crystal  space group  theory  energy relative to competing phases [meV atom⁻¹]
Rb2Zn2TeS4  C2/m  r²SCAN+rVV10  84
KTlTe₃  C2/c  r²SCAN+rVV10  10